Computed values

r²SCAN run on alpha-W finished: average DOS within approximately ±0.2 eV of the Fermi level = 0.392 states/eV per atom, avg. Fermi velocity v_F = 8.519 10⁵ m/s, total energy with respect to the face-centered cubic phase = -556.8 meV/atom